Calculations on Ti8GaN4 in I4/m, tetragonal with r2SCAN (remark: metallic, and in good metals electrons carry most of the heat) yield a bulk over shear modulus of 2.44, a longitudinal sound speed of 7.34 km/s, a transverse sound speed of 3.78 km/s, a mean sound speed of 4.23 km/s, a Debye temperature of 543 K and a minimum lattice thermal conductivity of 1.5 W/(m K).

Calculations on Co9LaSi4 in I4/mcm, tetragonal with r2SCAN (remark: metallic, and in good metals electrons carry most of the heat) yield a bulk over shear modulus of 2.45, a longitudinal sound speed of 6.28 km/s, a transverse sound speed of 3.23 km/s, a mean sound speed of 3.61 km/s, a Debye temperature of 465 K and a minimum lattice thermal conductivity of 1.3 W/(m K).

Calculations on LiNO2·H2O in P21/c, monoclinic with r2SCAN+rVV10 yield a bulk over shear modulus of 2.43, a longitudinal sound speed of 4.61 km/s, a transverse sound speed of 2.37 km/s, a mean sound speed of 2.66 km/s, a Debye temperature of 370 K and a minimum lattice thermal conductivity of 1.1 W/(m K).

With r2SCAN, we obtain for TiPtBa2O6 in Fm-3m, cubic a bulk over shear modulus of 1.82, a longitudinal sound speed of 6.29 km/s, a transverse sound speed of 3.54 km/s, a mean sound speed of 3.94 km/s, a Debye temperature of 500 K and a minimum lattice thermal conductivity of 1.4 W/(m K).

With r2SCAN, we obtain for GaCoMn2N in C2/m, monoclinic (remark: metallic, and in good metals electrons carry most of the heat) a bulk over shear modulus of 1.79, a longitudinal sound speed of 5.77 km/s, a transverse sound speed of 3.27 km/s, a mean sound speed of 3.63 km/s, a Debye temperature of 475 K and a minimum lattice thermal conductivity of 1.3 W/(m K).

With r2SCAN, we obtain for BiAgSCl2 in Cmcm, orthorhombic a bulk over shear modulus of 2.50, a longitudinal sound speed of 3.36 km/s, a transverse sound speed of 1.72 km/s, a mean sound speed of 1.92 km/s, a Debye temperature of 198 K and a minimum lattice thermal conductivity of 0.45 W/(m K).

Calculations on ErV2Ga4 in I4/mmm with r2SCAN (remark: metallic, and in good metals electrons carry most of the heat) yield a bulk over shear modulus of 1.40, a longitudinal sound speed of 5.06 km/s, a transverse sound speed of 3.06 km/s, a mean sound speed of 3.38 km/s, a Debye temperature of 397 K and a minimum lattice thermal conductivity of 0.97 W/(m K).

Calculations on Cr6SrGe6 in Amm2, orthorhombic with r2SCAN (remark: metallic, and in good metals electrons carry most of the heat) yield a bulk over shear modulus of 1.15, a longitudinal sound speed of 5.19 km/s, a transverse sound speed of 3.29 km/s, a mean sound speed of 3.62 km/s, a Debye temperature of 423 K and a minimum lattice thermal conductivity of 1.0 W/(m K).

With r2SCAN+rVV10, we obtain for Bi4InBa2 in I4/mmm, tetragonal (remark: metallic, and in good metals electrons carry most of the heat) a bulk over shear modulus of 1.70, a longitudinal sound speed of 2.91 km/s, a transverse sound speed of 1.67 km/s, a mean sound speed of 1.85 km/s, a Debye temperature of 167 K and a minimum lattice thermal conductivity of 0.32 W/(m K).

Calculations on Gd2Ge2O7 in C2/m with r2SCAN yield a bulk over shear modulus of 2.77, a longitudinal sound speed of 5.58 km/s, a transverse sound speed of 2.75 km/s, a mean sound speed of 3.09 km/s, a Debye temperature of 377 K and a minimum lattice thermal conductivity of 1.0 W/(m K).

With r2SCAN, we obtain for CaTiSi2O7 in C2 a bulk over shear modulus of 2.24, a longitudinal sound speed of 8.67 km/s, a transverse sound speed of 4.59 km/s, a mean sound speed of 5.13 km/s, a Debye temperature of 678 K and a minimum lattice thermal conductivity of 2.0 W/(m K).

Calculations on TiTeSe in P3m1 with r2SCAN+rVV10 (remark: metallic, and in good metals electrons carry most of the heat) yield a bulk over shear modulus of 1.51, a longitudinal sound speed of 3.29 km/s, a transverse sound speed of 1.95 km/s, a mean sound speed of 2.16 km/s, a Debye temperature of 221 K and a minimum lattice thermal conductivity of 0.47 W/(m K).